Computed values

r²SCAN gives V₂KBr₆ (space group P3̄1m) (alternating spin-up and spin-down (0001) planes) an atomic volume of 31 A^3/atom.
HSEsol predicts that RuBaO₃ (space group P2₁/m) has a Debye temperature from elastic constants of 428.3 K.
LDA gives BiIn (space group P4/mmm) (remark: doubtful) a mean carrier speed at the Fermi energy of 8.311 10⁵ m/s.
LAK gives PdAs₂O₆ (space group P3̄1m) ((101̄0)-plane biaxial strain: +1%) a theoretical bandgap of 0.0 eV.